First-principles data

According to PBEsol on HSE06 geometries, S substituting for O in baddeleyite-type HfO₂ (charge +3, spin 1/2, on the O site with 3 Hf at a mean 2.08 Å, about C1 symmetry, nucleus: S with 2 O at 1.70 to 1.98 Å and 3 Hf at 2.49 to 2.84 Å, part of the defect and with the most spin) (remark: this charge is never the stable one; the sign means little, as η is near 1) has a quadrupole coupling eQVzz/h of ³³S of -47.3 MHz.